DFT results

When the B2 CaCd (111) surface is calculated with r2SCAN, the electron work function is 2.93 eV.
We ran r2SCAN on the tetragonal Cu1 P1 Si1 Zr1 (103) surface (space group P4/nmm, No. 129) and found that its electron work function is 4.21 eV.
When the monoclinic Ti1 W4 (510) surface (space group C2/m, No. 12) is calculated with r2SCAN, the electron work function is 4.74 eV.
When the Heusler ScCu$_2$Al (331) surface is calculated with r2SCAN, the electron work function is 3.61 eV.